Computed values

Task: estimate the DFT (PBEsol) result for ordered In₀.₈Ga₀.₂P (space group I4̄) (uniaxial [100] strain of -4.5%) (remark: without LO-TO splitting).
Answer: highest zone-center phonon 358 cm⁻¹

Q: What does DFT (PBEsol) give for ScAlO₃ (scandium aluminate) (space group Pm3̄m) (remark: without LO-TO splitting)?
A: The highest zone-center phonon is 873 cm⁻¹.